DFT results

| formula | case | method | remark | result |
|---|---|---|---|---|
| otherwise Br-covered Si(001)-2×1 | reaction SiH3CH3(g) → SiH2CH3* + H* (dissociative adsorption) at the two atoms of one dimer (bare Si and bare Si), 2.36 nm² cell | transition-state theory on HSE06-D3(BJ)//r2SCAN+rVV10 | r2SCAN+rVV10 missed its lab check on barriers | log10(rate/s⁻¹) per free site from the gas at 1 Torr, 600 °C 4.7; log10(rate/s⁻¹) per free site from the gas at 1 Torr, 800 °C 4.2; log10(rate/s⁻¹) per free site from the gas at 1 Torr, 1000 °C 3.9; log10 of the rate constant in s⁻¹ from the adsorbed state at 400 °C 10.5; log10 of the rate constant in s⁻¹ from the adsorbed state at 600 °C 11.0; log10 of the rate constant in s⁻¹ from the adsorbed state at 800 °C 11.3 |
| amorphous SiO2 surface with 4.1 fluorine atoms per square nanometer | etch step (*O)SiF3 + ClF3(g) → *OClF2 + SiF4(g) (ClF3 breaking the last Si-O back bond; once the site has reacted with 1 HF), at the silicon atom originally bound to fluorine at 1.56, 1.57 and 1.57 Å and to oxygen at 1.61 Å, with the 1.61 Å bond being cleaved, 1.45 nm² slab model | transition-state theory on r2SCAN+rVV10 | this method missed its lab check on barriers; a lower path may exist; one patch of a glass that a learned potential made; one site of one small amorphous model; the surface is metastable, as it has a lower form | log10(r/s⁻¹) for barrier crossing per vacant site from the gas at 1 Torr and 25 °C -3.1; log10(r/s⁻¹) for barrier crossing per vacant site from the gas at 1 Torr and 250 °C -1.8; log10(r/s⁻¹) for barrier crossing per vacant site from the gas at 1 Torr and 600 °C -0.9; log10 of the rate constant in s⁻¹ for reaction from the adsorbed state at 25 °C 3.8; log10 of the rate constant in s⁻¹ for reaction from the adsorbed state at 250 °C 6.8; log10 of the rate constant in s⁻¹ for reaction from the adsorbed state at 600 °C 8.4 |